Computed values

- ThOTe (space group P4/nmm): HSE06+D3 lattice thermal conductivity along the a axis at room temperature from the Boltzmann transport equation with HSE06 10.10 W/(m·K), κ<sub>lat</sub> along the b axis at room temperature from the phonon Boltzmann equation in HSE06 10.10 W/(m·K), c-axis lattice thermal conductivity at room temperature from the Boltzmann transport equation with HSE06 5.35 W/(m·K), four-phonon scattering fraction for heat-carrying phonons at room temperature (BTE, HSE06) 5.8 %, BTE-calculated κ<sub>latt</sub> in the direction of easiest heat flow at room temperature (DFT-HSE06) 10.10 W/(m·K), phonon mean-free-path at a normalised accumulated thermal conductivity of 0.5 at room temperature (Peierls–Boltzmann equation, HSE06) 23.9 nm
- chalcopyrite CuAlSe2 (space group I-42d): DFT-HSE06 theoretical smallest valence-to-conduction band separation at the same k-point 2.28 eV [lab value: band gap 2.7 eV]
- Nd<sub>4</sub>GaTe<sub>3</sub> (space group P2/c): r²SCAN+rVV10, for the best-conducting or the mean polarisation (remark: above a zero of ε1 at 0.63 eV that is too damped to count) E<sub>pl</sub> of the lowest plasmon mode (best-conducting or average polarization) 14.27 eV
- Ti<sub>5</sub>Sn<sub>3</sub> (space group P6<sub>3</sub>/mcm): DFT-r2SCAN compression modulus 114 GPa